According to DFT-r2SCAN, W3TaAl3N8 (space group Cmcm, #63) has a volume of 9.6 Å^3/atom.

According to r2SCAN+D4, Al4LiFrSb2Te4 (space group C2, #5) has a volume of 32.7 Å^3/atom.